First-principles data

amorphous InGaZnO4, Zn atom (bonded to 4 O; 3.57 Å from the defect) at an O vacancy (charge +2; the missing O was bonded to 1 In, 1 Ga and 1 Zn; nearest metals Ga at 2.1 Å, Zn at 2.1 Å, In at 2.5 Å, Ga at 3.0 Å and Zn at 3.4 Å) | r2SCAN (remark: such values missed their lab check; a learned potential made the glass) | ⁶⁷Zn C_Q 23.6 MHz | quadrupolar asymmetry parameter η_Q 0.32
perovskite-structured NaTaO₃, epitaxial (001) film at +3% misfit strain, monoclinic Cc | r²SCAN+rVV10 (remark: not checked against measurements) | mean bond distance around Na 2.613 angstrom | shortest nearest-neighbour bond length at Na sites 2.442 angstrom | effective coordination number of Na 8.4 | largest sodium shift from the ideal position 0.20 angstrom | mean bond distance around Ta 1.980 angstrom | shortest nearest-neighbour bond length at Ta sites 1.922 angstrom